r²SCAN+D4 predicts that In2AlGa2P4As (Cm, No. 8) (remark: doubtful: it includes the strain energy of another functional's geometry) has an energy of mixing from In2Al3P4As and In2Ga3P4As in the Imm2 structure of -0.882 meV/atom.
r²SCAN+D4 gives In2Al2GaP4As (Imm2, No. 44) (remark: doubtful: it includes the strain energy of another functional's geometry) an energy of mixing from In2Al3P4As and In2Ga3P4As in the Imm2 structure of -2.924 meV/atom.